Calculated properties

With r2SCAN+rVV10, we obtain for Cu$_2$Ag$_4$GaSn (space group Amm2) a formation energy of 0.07 eV/atom.

Calculations on MgHg$_3$Te$_4$ (space group P$\bar{4}$3m) with RPBE yield a formation energy of -0.47 eV/atom.

Calculations on HfZrN$_2$ (space group P$\bar{6}$m2) with rSCAN (remark: doubtful: it includes the strain energy of another functional's geometry) yield a formation energy of -1.91 eV/atom.

With optB88-vdW, we obtain for a two-dimensional crystal of BiSbTe$_3$ (space group R$\bar{3}$m) (1L) (remark: doubtful: it includes the strain energy of another functional's geometry) a formation energy of -0.09 eV/atom.

Calculations on GaAlSb$_2$ (space group R3m) with LAK (remark: doubtful: it includes the strain energy of another functional's geometry) yield a formation energy of -0.25 eV/atom.

With RPBE, we obtain for Zr3Ge3N8 (space group R-3m) (remark: doubtful: it includes the strain energy of another functional's geometry) a formation energy of -0.52 eV/atom.

With r2SCAN+rVV10, we obtain for C40 niobium disilicide (remark: doubtful: it includes the strain energy of another functional's geometry) a formation energy of -0.56 eV/atom. When NbSi2 (P6222) is measured, the formation enthalpy is -32.1 kcal/mol, or -0.464 eV/atom (298 K).

Calculations on In$_2$Ga$_3$AsN$_4$ (space group P1) with PBEsol yield a formation energy of -0.19 eV/atom.